Simulation summary

We ran PBEsol on Re1 Tc1 W2 (space group Fm$\bar{3}$m, #225) and found that its magnetic moment per atom is 0.00 μ_B/atom.

When As1 Bi1 O3 (space group Pna2$_1$, #33) is calculated with r2SCAN+D4, the lowest optical phonon frequency at Γ is 30 cm-1, the maximum phonon frequency ω$_{max}$ at Γ (with NAC) is 748 cm-1 and the smallest principal static dielectric constant is 11.09.

We ran r2SCAN+rVV10 on B2 Mg1 Si2 (space group P$\bar{3}$m1, #164) and found that its ΔE$_f$ is 0.34 eV per atom.

We ran PBEsol on PbHgS2 (space group C2/m) and found that its magnetic moment per atom is 0.00 μ_B/atom.

We ran r2SCAN+rVV10 on Cl5 Cs1 Hg2 (space group P2$_1$/m, #11) and found that its theoretical E$_{gap}$ is 2.84 eV.

When a (10$\bar{1}$1) slab of As3 Cu1 Na1 Rb3 Si1 (space group P$\bar{6}$, #174) is calculated with r2SCAN+rVV10 (remark: may be polar), the specific surface energy is 0.43 J/m².

When aluminum nitride (space group I$\bar{4}$3d, #220) is calculated with r2SCAN, the D$_{calc}$ is 3.34 g/cm³, the energy above the lowest-energy combination of other phases is 416 meV/atom and the cohesive energy of the solid is 5.41 eV per atom. In the lab, AlN (P63mc) shows a density of 3.3 g/cm³ (ceramic, 99% purity) and a cohesive energy of 267 kcal/mol (four-coordinate structure).

When dysprosia (space group Ia$\bar{3}$, #206) is calculated with the static χ⁽²⁾, static, by perturbation theory, the largest static nonlinear optical coefficient d for parallel polarisations is 0.00 pm/V and the static Kurtz–Perry effective NLO coefficient d$_{KP}$ is 0.00 pm/V.